Computed values

- Ag2BaSnTe4(010) surface (I222, #23): the study of adsorption in HSE06+D4 (starting from r²SCAN's structures) E_ads of CO (HSE06+D4) -0.41 eV
- C4Hf4Zr(001) surface (I4/m, #87): the study of adsorption in HSE06+D4 (starting from r²SCAN's structures) E_ads of CO (HSE06+D4) -3.37 eV